Calculations on Al₃N₂P in P3m1, #156 with SevenNet-0 (machine-learned potential) yield a lowest q = 0 optical phonon frequency ν_opt (minus sign if imaginary) of 62.87 1/cm. Calculations on ordered Sn₀.₃Si₀.₇ in R3m, #160 with r2SCAN meta-GGA yield a compression modulus of 73 GPa. With r2SCAN meta-GGA, we obtain for Zr₂PtH₂ in I4/mmm, #139 a ΔH_f of -0.77 eV per atom. Calculations on Ba3Ga2O6 in I4/mmm with HSE06 hybrid DFT yield an electron effective mass of 0.39 m0. Calculations on CaSc₂Ir₃ in P4/mmm, #123 with SOGGA yield a ΔH_f of -0.63 eV per atom. Calculations on TaTiHf₄Si₄ in P4/m, #83 with r2SCAN meta-GGA yield a volume of 17.1 Å³/atom. Calculations on La2PbSnO6 in R-3 with DFT (PBEsol) yield a compression modulus of 93 GPa. Calculations on CuO in P42/mmc (+1.2% uniaxial strain along [001]) with r2SCAN meta-GGA yield an ab-plane ρ × λ of 16.18 10⁻¹⁶ Ω m², a c-axis resistivity–mean free path product of 8.009 10⁻¹⁶ Ω m², an E_strain of 1.238 meV atom⁻¹ and a uniaxial tensile stress (negative in compression) of 3.142 GPa. Calculations on Ta₄ZrNbW₂Co₄ in Amm2, #38 with r2SCAN meta-GGA yield a calculated band gap of 0.00 eV. With rVV10, we obtain for SnGeS2 in Pm a volume of 24.6 Å³/atom. Calculations on rutile tin dioxide (+1.5% biaxial (100) strain at constant perpendicular cell length) with rigid-ion Morse (force field) yield an E_strain of 8.021 meV atom⁻¹ and an average in-plane stress (σ_xx + σ_yy)/2 (tensile > 0) of 6.906 GPa. With DFT-LDA, we obtain for Ni₃AuSn₂ in P6/mmm, #191 a density of electronic states g(E) within roughly 0.2 eV on either side of the Fermi level of 0.589 states/eV per atom.